Computed values

Pd5AuCu4 (Amm2)
functional: EAM (force field)
remark: doubtful: it relaxed to a cell whose proportions differ from the given one's by over 8%
GH: 41.75 GPa
VRH Young's modulus: 114.8 GPa
highest Gamma-point phonon wavenumber of the calculated cell: 223.1 cm-1
ΔE_mix vs. I4/mmm Au3Cu2 and I4/mmm Pd3Cu2: -3.964 meV per atom
Voigt-Reuss-Hill Poisson ratio ν_VRH: 0.375
longitudinal sound velocity vl (polycrystalline): 4.226 km/s

SrSc2In3 (P4/mmm)
functional: MACE-MPA-0 (machine-learned potential)
GH: 18.80 GPa
VRH Young's modulus: 49.89 GPa
C11: 54.43 GPa
C12: 46.96 GPa
C13: 39.89 GPa
C33: 71.97 GPa